According to PBE0, rhombohedral AlIn₅P₆ (space group R3, no. 146) has a theoretical direct band gap of 2.478 eV.
At the HSE06 level, trigonal LiAlO₂ (lithium metaaluminate) (space group P3m1, no. 156) shows a theoretical direct band gap of 7.584 eV.
At the HSE06 level, orthorhombic AlGa₃BSb₅ (space group Imm2, no. 44) shows a theoretical direct band gap of 0.571 eV.
At the SCAN+rVV10 level, orthorhombic LiK₃Rb₂O₂Te (space group Pmm2, no. 25) shows a theoretical direct band gap of 1.111 eV.
At the GW (G0W0@PBE) level, orthorhombic Be₃HgS₂Se₂ (space group Pmm2, no. 25) (-1.6% isotropic strain within the (001) plane) shows a theoretical direct band gap of 2.420 eV.
According to LDA (VWN), rhombohedral AgAuCl₆ (space group R3̄, no. 148) has a theoretical direct band gap of 0.638 eV.
According to PBEsol, rhombohedral Cs₂TeN₂ (space group R3̄m, no. 166) has a theoretical direct band gap of 1.384 eV.
At the HSE06 level, rhombohedral Zn₃BeTe₄ (space group R3m, no. 160) (+6.75% shear deformation between [11̄00] and [0001]) shows a theoretical direct band gap of 2.418 eV.
At the HSE06 level, trigonal PbCa₂Te₃ (space group P3̄m1, no. 164) shows a theoretical direct band gap of 2.219 eV.
According to HSE06, tetragonal ordered Sr₀.₈Ba₀.₂O (space group I4/mmm, no. 139) has a theoretical direct band gap of 3.697 eV.
According to vdW-DF-cx, monoclinic Sb₆S₂Se₂Te₅ (space group C2/m, no. 12) has a theoretical direct band gap of 0.349 eV.
According to HSE06, Sr3Sb2O8 (space group R-3m) has a theoretical direct band gap of 4.514 eV.
According to SCAN, rhombohedral HfAl₂MgO₆ (space group R3, no. 146) has a theoretical direct band gap of 5.810 eV.
At the B1WC level, PtS (space group P42/mmc) shows a theoretical direct band gap of 1.610 eV. Experimentally, it has a band gap of 0.64 eV (thermal gap).
According to PBEsol, NaIBr2 (space group P63/mmc) has a theoretical direct band gap of 1.172 eV.
According to HSE06, tetragonal NbSbP₂O₁₀ (space group P4mm, no. 99) (+1.6% isotropic strain within the (001) plane) has a theoretical direct band gap of 2.941 eV.
According to HSE06, monoclinic AgY₂NaSe₄ (space group P2/m, no. 10) (under an applied pressure of 2 GPa) has a theoretical direct band gap of 2.824 eV.
At the HLE17 level, orthorhombic ZrSi₂C₃ (space group Imm2, no. 44) (+3% uniaxial strain parallel to [010]) shows a theoretical direct band gap of 0.866 eV.
According to GW (G0W0@r2SCAN), tetragonal HgNa₂Se₂ (space group I4/mmm, no. 139) (+1.6% isotropic strain within the (001) plane) has a theoretical direct band gap of 3.234 eV.
At the HSE06 level, orthorhombic Al₂GaSb₃ (space group Imm2, no. 44) shows a theoretical direct band gap of 1.646 eV.
According to HSE06, orthorhombic HfSi₂GeO₈ (space group Cmm2, no. 35) has a theoretical direct band gap of 4.703 eV.
According to rev-vdW-DF2, monoclinic SnHfS₃Se (space group Cm, no. 8) (using the HfPtS₃Se cell parameters) has a theoretical direct band gap of 1.001 eV.
According to HSE06, wurtzite zinc(II) sulfide (space group P6₃mc, no. 186) has a theoretical direct band gap of 3.454 eV. In the lab, ZnS (P63mc) shows a band gap of 3.91 eV (2H, 2 K, gap at Gamma).
At the PBEsol level, monoclinic Hf₃Sr₂O₈ (space group C2/m, no. 12) (under an applied pressure of 4.5 GPa) shows a theoretical direct band gap of 4.456 eV.
According to LDA, TlCdFBr2 (space group P21/m) (+1% biaxial strain in the (001) plane, other dimensions held) has a theoretical direct band gap of 2.953 eV.
According to LDA, trigonal ordered GaTe₀.₂₅S₀.₇₅ (space group P3m1, no. 156) (-0.75% isotropic strain within the (0001) plane) (remark: doubtful: the gap is so narrow that the bands may be crossed or inverted) has a theoretical direct band gap of 0.041 eV.
At the HSE06 level, triclinic Ga₄Pb₃BaO₁₀ (space group P1, no. 1) shows a theoretical direct band gap of 3.524 eV.
According to DD-RSH-CAM, trigonal Sn₂ZrS₄Se₂ (space group P3m1, no. 156) (-3% uniaxial strain parallel to [112̄0]) has a theoretical direct band gap of 1.839 eV.
According to RS-DDH, InAlN2 (space group R3m) has a theoretical direct band gap of 1.840 eV. Experimentally, Al0.5In0.5N (alloy, wurtzite, P63mc) has an optical gap of 2.56 eV (film, sputtered on sapphire, degenerate n-type 10^20-10^21 cm-3, Burstein-Moss shifted).
At the DD-PBE0 level, BeZn3S2Se2 (space group Cmm2) (+1% biaxial strain in the (001) plane) shows a theoretical direct band gap of 3.357 eV.
At the OFR2 level, tetragonal RbKH₂F₄ (space group I422, no. 97) (under an applied pressure of 2 GPa) shows a theoretical direct band gap of 7.303 eV.
At the HSE06 level, Rb2SeCl4IBr (space group I4mm) (+2.4% biaxial strain in the (110) plane) shows a theoretical direct band gap of 2.874 eV.